First-principles data

Within PBEsol+SOC, Fe5Pt4Pd (Pmmm) (at 12 GPa) is found to have a net spin moment of 1.56 μB per atom.
Ba₂Ca₂SbBiS (I4mm) was studied in vdW-DF (remark: doubtful: it includes the strain energy of another functional's geometry), where its formation energy equals -1.54 eV per atom.